DFT results

compound  system  theory  remark  reaction energy (final less initial state) [eV]
regular arsenic-arsenic bond near the interface of Al2O3 with the arsenic-terminated (001) face of In0.5Ga0.5As  1.2 Å into the In0.5Ga0.5As from interface 1, the upper As-terminated (001) face of In0.5Ga0.5As against Al2O3, total charge 0, reaction: among the atoms of As-As + NH3, a step that breaks As-Al, O-Al and N-H and forms As-H  RPBE  one path at one site in one model; the reactants have a lower arrangement; the products have a lower arrangement; not checked against measurements  0.21
a regular Si-O bond near the interface of SiO2 on the polar faces of 4H-SiC  1.7 Å into the amorphous SiO2 from interface 1, the Si face, (0001), of 4H-SiC against SiO2, total charge 0, reaction: among the atoms of Si-O + HF, a step that breaks F-H and forms Si-F and O-H  hybrid DFT (HSE06)  one path at one site in one model; not checked against measurements  0.91
near-interface Si dangling bond backed by three O, SiO2 on Si0.5Ge0.5(001) strained to Si  3.6 Å into the amorphous SiO2 from interface 2, total charge 0, reaction: Si-H + NH3 → Si-NH2 + H2  r2SCAN+rVV10  one path at one site in one model; the reactants have a lower arrangement; the products have a lower arrangement; not checked against measurements  -0.30